| Crystal | Case | Theory | Result |
|---|---|---|---|
| gaseous CrO2Me2 | name: dimethyldioxochromium | ωB97X-D3(BJ) | center-to-ligand Cr-O separation 1.543 angstrom; center-to-ligand Cr-C separation 1.964 angstrom; angle between two Cr–C bonds 113 deg; bond angle ∠(C–Cr–O) 108 deg; angle between two Cr–O bonds 113 deg |
| gaseous Cr(OH)2⁻ | sextet, anion of: dihydroxochromium | ωB97X-D3(BJ) | center-to-ligand Cr-O separation 1.962 angstrom; angle between two Cr–O bonds 164 deg |